crystal  case  functional  shortest H···acceptor distance in an O-H···O hydrogen bond from the adsorbate [angstrom]
EtOH adsorbed on α-cristobalite SiO2(101) with 4.9 Si-CH3 per nm²  coverage 0.61 per nm², intact  r²SCAN+rVV10  2.10